We ran LDA on Sc4Mn7Al (P-3m1) (-3% uniaxial strain along [11-20]) and found that its density of states within about 0.4 eV of the Fermi energy is 1.112 states/eV per atom.

We ran optB86b-vdW on Hf3Ti4N7 (C2/m, #12) and found that its density of states within about 0.4 eV of the Fermi energy is 0.403 states/eV per atom.

When Ir2CoAl3 (C2/m, #12) (uniaxial [010] strain of -1.2%) is calculated with PBE, the density of states within about 0.4 eV of the Fermi energy is 0.320 states/eV per atom, the electron spin polarization in an energy window around EF is 15.40 % and the max. atomic spin moment ms is 0.227 μB.

We ran LDA on Ni2AgIn (P-6m2) (+1.5% biaxial strain in the (0001) plane) and found that its density of states within about 0.4 eV of the Fermi energy is 0.735 states/eV per atom.

When HfZr2WF12 (R-3m, #166) (uniaxial [1-100] strain of -0.75%) is calculated with optB88-vdW, the density of states within about 0.4 eV of the Fermi energy is 0.514 states/eV per atom.

We ran PBE on Ba3Fe2O5Se (P4/mmm, #123) (in the unit cell of Ba3Fe2O5Te) and found that its density of states within about 0.4 eV of the Fermi energy is 0.386 states/eV per atom, its electron spin polarization in an energy window around EF is -38.70 % and its max. atomic spin moment ms is 3.193 μB.

We ran LDA on MnRu2Al (I4/mmm, #139) (-3% biaxial strain in (001), no Poisson relaxation) and found that its density of states within about 0.4 eV of the Fermi energy is 0.456 states/eV per atom and its max. atomic spin moment ms is 2.224 μB.

When delta-molybdenum mononitride (P63mc, #186) (-2% equibiaxial strain in (0001)) is calculated with BLYP, the density of states within about 0.4 eV of the Fermi energy is 0.429 states/eV per atom.